First-principles data

With r²SCAN+rVV10, we obtain for wurtzite AlN with Zn on 12.5% of the cation sites and W on 4.17% of the cation sites (stress-free, one quasi-random Al40Zn6W2N48 cell) a cell volume normalized per cation site of 21.42 Å3, a c-to-a ratio of 1.596 and a mean dimensionless internal parameter, u of 0.3828.
With r²SCAN+rVV10, we obtain for the reaction GeH2(g) + H* → GeH3* (insertion in a surface bond) at a surface Si atom on Si(110) surface covered with adsorbed hydrogen (A = 1.25 nm² per surface cell) a TS distance between the Ge and Si atoms that become bonded of 2.41 Å, a TS distance between the Ge and H atoms that become bonded of 1.69 Å, a transition-state interatomic distance of the Si–H bond broken in the reaction of 1.86 Å and a lower bound on the size of the imaginary frequency along the reaction coordinate at the TS of 358 cm^-1.
With r2SCAN, we obtain for polar orthorhombic (Pca21) HfO₂ (in-plane lattice fixed to the polar phase's (111) plane at +3% biaxial strain, most stable orientation of this phase) (remark: not checked against measurements) a shortest axis of the pseudocubic unit cell of 5.095 Å, an intermediate axis length of the pseudocubic unit cell of 5.105 Å and a largest of the three pseudocubic cell lengths of 5.326 Å.
With r²SCAN+rVV10, we obtain for the reaction Si-O + HCl → Si-Cl + H-O of one molecule with one Si-O bond in amorphous SiO2 with one OH group to six Si (modelled as Si36O75H6) (at one 1.61 Å bond picked for a low product, with the attacked Si bonded to 4 O, and the leaving O to 2 Si at an angle of 141° to the bond, in the product) (remark: the glass is a bond-switching model) a Si–O distance for the scissile bond (attacked to departing atom) of 3.15 Å, a distance from the molecule-derived Cl to the attacked Si site of 2.03 Å, a distance between the attacking molecule's chlorine and the transferring hydrogen of 3.11 Å and a distance d(O–H) between the leaving and transferred atoms of 0.97 Å.
With transition-state theory with Eckart tunneling on ωB97M-V//ωB97X-D3(BJ), we obtain for the gas-phase reaction Al(CH3)3 + HOSiH2OSiH2OH → Al(OSiH2OSiH2OH)(CH3)2 + CH4 (second reactant: a molecular model of a pair of neighbouring silanols; surface modeled: silica) (remark: not checked against measurements; a proton relay through the neighboring OH wasn't searched, and can be far lower; overstated, as the saddle lies below the reactants) a log₁₀ of the rate coefficient in cm³ molecule⁻¹ s⁻¹ at 100 °C in the high-pressure limit of -12.6, a log₁₀ of the rate coefficient in cm³ molecule⁻¹ s⁻¹ at 200 °C in the high-pressure limit of -13.2, a log₁₀ of the rate coefficient in cm³ molecule⁻¹ s⁻¹ at 300 °C in the high-pressure limit of -13.6 and a log₁₀ of the rate coefficient in cm³ molecule⁻¹ s⁻¹ at 400 °C in the high-pressure limit of -13.9.
With RPBE on rescaled r²SCAN geometries, we obtain for a free-standing 1.16 nm thick (100) film of Ir (Fm-3m) (6 atomic layers, 300 K, current along [001]) (remark: not checked against measurements) a ballistic conductance per unit width G/W of 25.8 G₀/nm, an area-normalized ballistic conductance of 1.71 ×10¹⁵ S/m², a ballistic G/A as a fraction of the bulk value of 0.852 and a conductivity relative to bulk at the same constant relaxation time of 0.679.
Calculations on self-trapped holes (a peroxide at charge +2) in amorphous In-Ga-Zn oxide (In:Ga:Zn = 2:1:2) (on atoms within a few Å of an O site at the top of the valence band, originally bonded to Zn at 1.98 Å, In at 2.13 Å, In at 2.14 Å, Fermi level at the conduction band minimum, against the perfect film) with HSE06 (relaxed in HSE06) (remark: a learned potential made the glass; not checked against measurements, and a related check on crystals missed; one site in one model) yield an E^f (q = +2) of 2.24 eV.
Calculations on MeNH2 adsorbed on hydroxylated α-Al2O3(0001), with 15.3 bridging OH per nm² (0.73 intact molecules per nm²) with HSE06-D3//r²SCAN+rVV10 (remark: not checked against measurements) yield an adsorption energy (negative if bound) of -0.58 eV.